Simulation summary

With optB88-vdW, we obtain for Ta3VS10 in Pmm2 an electronic DOS in a window of about ±0.4 eV centered on the Fermi energy of 0.471 states/eV per atom.

Calculations on Mo1 N2 Nb1 in P-6 with LDA yield an electronic DOS in a window of about ±0.4 eV centered on the Fermi energy of 0.478 states/eV per atom.

With PBE+D3(BJ), we obtain for Mo3 S6 Se2 V1 in Pm (remark: doubtful) an electronic DOS in a window of about ±0.4 eV centered on the Fermi energy of 0.258 states/eV per atom.

With GGA-PBEsol, we obtain for Si8 V3 Zr1 in C222 (cell parameters taken from ZrTi3Si8) an electronic DOS in a window of about ±0.4 eV centered on the Fermi energy of 0.465 states/eV per atom.

With PBE+D3(BJ), we obtain for Mo2 Nb1 S8 W1 in Cm (-1.2% strain applied along the [010] axis) (remark: doubtful: the average over energy may be far from the value at the Fermi level itself, and can even change the other way) an electronic DOS in a window of about ±0.4 eV centered on the Fermi energy of 0.242 states/eV per atom.

Calculations on Al10 Co2 Cu2 Ir1 in P4mm ((001) plane strained biaxially by +2%) with RPBE yield an electronic DOS in a window of about ±0.4 eV centered on the Fermi energy of 0.454 states/eV per atom, a strain energy per atom of 6.363 meV/atom and a half-trace of the in-plane stress tensor (compression negative) of 3.219 GPa.

With r²SCAN, we obtain for O2 Pd1 Sr1 in P4/mmm (remark: doubtful) an electronic DOS in a window of about ±0.4 eV centered on the Fermi energy of 0.343 states/eV per atom.

Calculations on Al2 Ni1 Ru1 in P4mm (+1.5% strain applied along the [001] axis) with GGA-PBE yield an electronic DOS in a window of about ±0.4 eV centered on the Fermi energy of 0.481 states/eV per atom, a strain energy per atom of 2.102 meV/atom and an applied uniaxial stress (σ > 0 for tension) of 3.437 GPa.

With LDA, we obtain for C1 N1 Zr2 in P4/mmm (ordering with P4/mmm symmetry, 22% of pairs unlike) an electronic DOS in a window of about ±0.4 eV centered on the Fermi energy of 0.260 states/eV per atom.

With r²SCAN, we obtain for WMo7N8 in P-6m2 (-1% uniaxial strain along [1-100]) (remark: doubtful: the average over energy may be far from the value at the Fermi level itself, and can even change the other way) an electronic DOS in a window of about ±0.4 eV centered on the Fermi energy of 0.359 states/eV per atom.

With GGA-PBEsol, we obtain for NiPtCo in P3m1 (remark: not the ground state; doubtful) an electronic DOS in a window of about ±0.4 eV centered on the Fermi energy of 1.309 states/eV per atom and a maximum local spin moment of 1.805 μ_B.

Calculations on Hf1 Nb2 O8 Zr1 in Pmm2 ((001) plane strained biaxially by +0.5%) with GGA-PBEsol (remark: doubtful: the average over energy may be far from the value at the Fermi level itself, and can even change the other way) yield an electronic DOS in a window of about ±0.4 eV centered on the Fermi energy of 0.486 states/eV per atom.

Calculations on Li1 O4 V2 in Fd-3m (Fd-3m input geometry) with GGA-PBEsol yield an electronic DOS in a window of about ±0.4 eV centered on the Fermi energy of 0.674 states/eV per atom, a spin polarisation near the Fermi level of 71.65 % and a maximum local spin moment of 1.229 μ_B.

With LDA, we obtain for HfZr2Ti3N6 in P3m1 (+1% biaxial strain in the (11-20) plane) an electronic DOS in a window of about ±0.4 eV centered on the Fermi energy of 0.389 states/eV per atom.

With BLYP, we obtain for HfNb2V3N6 in P3m1 an electronic DOS in a window of about ±0.4 eV centered on the Fermi energy of 0.392 states/eV per atom.

Calculations on Ge3 La2 Ni4 Zn3 in P6/mmm with AM05 yield an electronic DOS in a window of about ±0.4 eV centered on the Fermi energy of 0.538 states/eV per atom.

With GGA-PBE, we obtain for Co1 Mn1 Sc1 in Amm2 ((100) plane strained biaxially by +2%) (remark: doubtful) an electronic DOS in a window of about ±0.4 eV centered on the Fermi energy of 1.124 states/eV per atom, a spin polarisation near the Fermi level of -8.22 %, a maximum local spin moment of 2.355 μ_B, a strain energy per atom of 9.440 meV/atom and a half-trace of the in-plane stress tensor (compression negative) of 1.821 GPa.

With GGA-PBEsol, we obtain for C2 Nb1 Si1 in P3m1 an electronic DOS in a window of about ±0.4 eV centered on the Fermi energy of 0.321 states/eV per atom.

With GGA-PBEsol, we obtain for N8 Nb7 Ta1 in Fmm2 (-1% strain applied along the [001] axis) (remark: doubtful: the average over energy may be far from the value at the Fermi level itself, and can even change the other way) an electronic DOS in a window of about ±0.4 eV centered on the Fermi energy of 0.119 states/eV per atom.

With LAK, we obtain for Hf1 N2 Zr1 in C2/m (R-3m-ordered) an electronic DOS in a window of about ±0.4 eV centered on the Fermi energy of 0.293 states/eV per atom.

Calculations on molybdenum ditelluride (MoTe2) in Pa-3 with rev-vdW-DF2 yield an electronic DOS in a window of about ±0.4 eV centered on the Fermi energy of 0.682 states/eV per atom, a spin polarisation near the Fermi level of -42.64 %, a maximum local spin moment of 1.735 μ_B and a total energy with respect to the P21/m structure of 359.1 meV/atom.

Calculations on YRu3AlSi in P63/mmc with GGA-PBE yield an electronic DOS in a window of about ±0.4 eV centered on the Fermi energy of 0.978 states/eV per atom.

Calculations on K2W3O9 in P-3m1 (-0.5% uniaxial strain along [11-20]) with GGA-PBEsol yield an electronic DOS in a window of about ±0.4 eV centered on the Fermi energy of 0.164 states/eV per atom, a strain energy per atom of 0.321 meV/atom and an applied uniaxial stress (σ > 0 for tension) of -1.452 GPa.

With GGA-PBEsol, we obtain for Co1 Ni3 Si8 in Cmmm (+1.6% [010] uniaxial strain, lateral dimensions fixed) an electronic DOS in a window of about ±0.4 eV centered on the Fermi energy of 0.202 states/eV per atom, a strain energy per atom of 2.443 meV/atom and an applied uniaxial stress (σ > 0 for tension) of 3.613 GPa.

Calculations on Ta10Ge5Si in Fmm2 (+2.4% biaxial strain in the (001) plane) with GGA-PBEsol yield an electronic DOS in a window of about ±0.4 eV centered on the Fermi energy of 0.390 states/eV per atom, a strain energy per atom of 21.28 meV/atom and a half-trace of the in-plane stress tensor (compression negative) of 8.542 GPa.

With LDA, we obtain for BFN (Ba2FeNbO6) in P4/mmm (spin-restricted) (remark: doubtful) an electronic DOS in a window of about ±0.4 eV centered on the Fermi energy of 0.596 states/eV per atom.

Calculations on Cl1 N1 Pd2 in P42 with optB88-vdW yield an electronic DOS in a window of about ±0.4 eV centered on the Fermi energy of 0.549 states/eV per atom.

Calculations on Mn1 Ni3 in P4/mmm with r²SCAN (remark: doubtful) yield an electronic DOS in a window of about ±0.4 eV centered on the Fermi energy of 1.163 states/eV per atom.

With GGA-PBE, we obtain for TaNbVN3 in P3m1 an electronic DOS in a window of about ±0.4 eV centered on the Fermi energy of 0.149 states/eV per atom.

With r²SCAN, we obtain for Cu1 Mg2 in P6222 (-2% strain applied along the [1-100] axis) an electronic DOS in a window of about ±0.4 eV centered on the Fermi energy of 0.307 states/eV per atom, a strain energy per atom of 1.986 meV/atom and an applied uniaxial stress (σ > 0 for tension) of -1.605 GPa.

Calculations on Ti3V3C2N4 in C2/m with r²SCAN yield an electronic DOS in a window of about ±0.4 eV centered on the Fermi energy of 0.491 states/eV per atom.

Calculations on AgIn5S8 in F-43m (+1% biaxial strain in the (001) plane) with PW91 (remark: doubtful) yield an electronic DOS in a window of about ±0.4 eV centered on the Fermi energy of 0.051 states/eV per atom.